Simulation summary

- Mg6VCrO8 [P4/mmm], neutral Mg vacancy (site 1 of 3), 32-atom cell: PBEsol density of states within about 0.4 eV of the Fermi level 0.183 states/eV per atom, spin polarisation near the Fermi level -43.80 %, net spin moment of the cell 1.531 μB, largest spin moment on one atom 2.836 μB
- MnCoP6 [C2/m], neutral P interstitial, 32-atom cell: HSE06 density of states within about 0.4 eV of the Fermi level 0.123 states/eV per atom, spin polarisation near the Fermi level -51.46 %, net spin moment of the cell 4.985 μB, largest spin moment on one atom 2.954 μB
- Ru-Co-Cu-Al compound RuCoCuAl [F-43m, No. 216], substitutional silver on the ruthenium site (AgRu), 1 out of 8: r2SCAN density of states within about 0.4 eV of the Fermi level 0.844 states/eV per atom, spin polarisation near the Fermi level -58.73 %, net spin moment of the cell 13.74 μB, largest spin moment on one atom 1.516 μB
- cobalt aluminum silicide Co2AlSi2 [P-3m1, No. 164], substitutional lithium on the cobalt site (LiCo), 1 out of 12: r2SCAN+rVV10 density of states within about 0.4 eV of the Fermi level 0.266 states/eV per atom
- Sc8As3Te4S [R-3m, No. 166], neutral vacancy on the scandium sublattice (VSc) (next to 3 As and 3 Te), 32-atom host supercell: HSE06 density of states within about 0.4 eV of the Fermi level 0.337 states/eV per atom
- Ca-Pd-Cu-Al compound Ca2PdCuAl4 [Amm2, No. 38], neutral vacancy on the calcium sublattice (VCa) (next to 10 Al and 3 Pd), 32-atom host supercell: rev-vdW-DF2 density of states within about 0.4 eV of the Fermi level 0.413 states/eV per atom
- Ta-Cr-Pd compound Ta2CrPd9 [P4/mmm, No. 123], neutral boron interstitial (B_i), 24-atom host supercell: r2SCAN density of states within about 0.4 eV of the Fermi level 0.632 states/eV per atom, spin polarisation near the Fermi level 8.41 %, net spin moment of the cell 9.401 μB
- body-centered tetragonal In, substitutional bismuth (BiIn), 1 out of 32: r2SCAN density of states within about 0.4 eV of the Fermi level 0.395 states/eV per atom
- CoSn2 [I4/mcm], Na substituting for Co, 1 in 8: HSE06 density of states within about 0.4 eV of the Fermi level 0.382 states/eV per atom
- HfZr4Se7Te3 [P3m1, No. 156], neutral vacancy on the zirconium sublattice (VZr) (site 4 of 4), 45-atom host supercell: MS1 density of states within about 0.4 eV of the Fermi level 0.341 states/eV per atom
- Ag-Cu compound Ag2Cu3 [P4/nmm, No. 129], substitutional zinc on the silver site (ZnAg) (13-fold site), 1 out of 16: PBEsol density of states within about 0.4 eV of the Fermi level 0.295 states/eV per atom
- layered perovskite Sr2VO4: r2SCAN+rVV10 density of states within about 0.4 eV of the Fermi level 0.266 states/eV per atom, spin polarisation near the Fermi level 94.74 %, largest spin moment on one atom 0.857 μB